Computed values

formula & space group & system & functional & remark & result \\
\hline
Ca5O6Zn & C2/m, monoclinic & - & DFT-LDA & - & orientationally averaged effective hole mass (harmonic average) 1.044 m_e \\
Bi3S4Sb3Te5 & P1, triclinic & 2D sheet, 2-layer stack & rVV10 & - & orientationally averaged effective hole mass (harmonic average) 0.663 m_e \\
F6RuTl & R-3m, rhombohedral & - & DFT (PBEsol) & doubtful & orientationally averaged effective hole mass (harmonic average) 2.572 m_e \\
ordered In0.25Al0.625Ga0.125Se0.5S0.5 & Cm, monoclinic & - & rVV10 & - & orientationally averaged effective hole mass (harmonic average) 0.506 m_e \\
BrCl4Cs2GeI & I4mm, tetragonal & - & HSE06 hybrid DFT & - & orientationally averaged effective hole mass (harmonic average) 1.301 m_e; mixing energy relative to Cs2GeCl5I and Cs2GeBr5I in the I4mm structure 1.470 meV/atom \\
BiLi4Sb3Sr4 & I4mm, tetragonal & - & r2SCAN meta-GGA & - & orientationally averaged effective hole mass (harmonic average) 0.284 m_e; G_H 25.18 GPa; E_Hill 60.79 GPa; mixing energy relative to LiSrBi and LiSrSb in the P4/nmm structure 1.226 meV/atom; ν_VRH 0.207; longitudinal acoustic velocity (polycrystalline average) 3.822 km s⁻¹ \\
OSrTeZn & P63mc, hexagonal & - & r2SCAN meta-GGA & - & orientationally averaged effective hole mass (harmonic average) 0.346 m_e \\
BLaS3 & P21/m, monoclinic & - & TASK & - & orientationally averaged effective hole mass (harmonic average) 0.595 m_e \\
ordered K0.25Rb0.75LiTe & I4mm, tetragonal & - & optB88-vdW & doubtful & orientationally averaged effective hole mass (harmonic average) 0.729 m_e \\
Cl2CoO8 & R-3, rhombohedral & 2D sheet, 1 monolayer & HSE06 hybrid DFT & - & orientationally averaged effective hole mass (harmonic average) 3.762 m_e; maximum site-projected spin moment 2.718 Bohr magnetons \\
As2OS2 & P1, triclinic & 2D sheet, 1 monolayer & r2SCAN+rVV10 & - & orientationally averaged effective hole mass (harmonic average) 1.416 m_e \\
CrLiSe2 & R-3m, rhombohedral & - & PBEsol+U+SOC & - & orientationally averaged effective hole mass (harmonic average) 0.542 m_e; maximum site-projected spin moment 3.333 Bohr magnetons; largest absolute orbital contribution to an atom's magnetic moment 0.004 Bohr magnetons \\
LaNiO6I & P312 & - & SOGGA & doubtful & orientationally averaged effective hole mass (harmonic average) 4.348 m_e \\
BaBrN3 & P21/m, monoclinic & - & DFT (PBEsol) & doubtful & orientationally averaged effective hole mass (harmonic average) 1.173 m_e \\
AlIn2Se3 & P1, triclinic & - & vdW-DF-C09 & - & orientationally averaged effective hole mass (harmonic average) 0.300 m_e \\
ordered In0.25Al0.625Ga0.125Sb0.25As0.75 & Fmm2, orthorhombic & - & mBEEF & - & orientationally averaged effective hole mass (harmonic average) 0.207 m_e; mixing energy relative to InAl3SbAs3 and InGa3SbAs3 in the Pmm2 structure -2.862 meV/atom \\
Ag2Ca2LaTe6Y & C2/m, monoclinic & - & r2SCAN meta-GGA & - & orientationally averaged effective hole mass (harmonic average) 0.505 m_e; G_H 18.43 GPa; E_Hill 47.57 GPa; mixing energy relative to CaLaAgTe3 and CaYAgTe3 in the Cmcm structure -2.099 meV/atom; ν_VRH 0.291; longitudinal acoustic velocity (polycrystalline average) 3.297 km s⁻¹ \\
CdMg2Se2Te & Cmc21, orthorhombic & - & HLE16 & doubtful & orientationally averaged effective hole mass (harmonic average) 0.795 m_e \\
Ba2FO3Y & P4/nmm, tetragonal & - & r2SCAN+D3(BJ) & - & orientationally averaged effective hole mass (harmonic average) 1.208 m_e \\
In2AlGa3P4As2 & C2 & - & DFT-LDA & - & orientationally averaged effective hole mass (harmonic average) 0.132 m_e \\
Ge2PtS2Te2 & C2/m, monoclinic & - & BEEF-vdW & doubtful: the gap is so narrow that the bands may be inverted & orientationally averaged effective hole mass (harmonic average) 0.469 m_e \\
BO3Sb & P-1, triclinic & - & DFT-LDA & - & orientationally averaged effective hole mass (harmonic average) 1.403 m_e \\
chalcopyrite AlLiTe2 & - & - & r2SCAN+D3(BJ) & - & orientationally averaged effective hole mass (harmonic average) 0.457 m_e \\
NbCoTe2 & P3m1 & - & TM & - & orientationally averaged effective hole mass (harmonic average) 2.401 m_e \\
Sr2CaIn2As4 & C2/m & - & DFT (PBEsol) & doubtful: the gap is so narrow that the bands may be inverted & orientationally averaged effective hole mass (harmonic average) 0.169 m_e \\
Bi3S2SbTe4 & Pm, monoclinic & - & r2SCAN+D3(BJ) & - & orientationally averaged effective hole mass (harmonic average) 0.206 m_e \\
AlIn2PSb2 & I-4m2, tetragonal & - & DFT (PBEsol) & doubtful: the gap is so narrow that the bands may be inverted & orientationally averaged effective hole mass (harmonic average) 0.059 m_e \\
orange HgI2 & I41/amd, tetragonal & 2D sheet, 1 monolayer & DFT-LDA & - & orientationally averaged effective hole mass (harmonic average) 0.754 m_e \\
In4AlGa3S6Se2 & - & sheet & r2SCAN meta-GGA & doubtful & orientationally averaged effective hole mass (harmonic average) 3.569 m_e \\
Bi2S2Se & R-3m, rhombohedral & - & r2SCAN+D4 & - & orientationally averaged effective hole mass (harmonic average) 0.853 m_e \\
Tl2InN3O6 & C2 & - & DFT (PBEsol) & - & orientationally averaged effective hole mass (harmonic average) 1.230 m_e; G_H 8.92 GPa; E_Hill 23.82 GPa; highest Γ-point phonon frequency of the simulation cell 1299 cm-1; ν_VRH 0.335; longitudinal acoustic velocity (polycrystalline average) 2.476 km s⁻¹ \\
AuSbTe & C2/c, monoclinic & - & vdW-DF2 & - & orientationally averaged effective hole mass (harmonic average) 0.212 m_e \\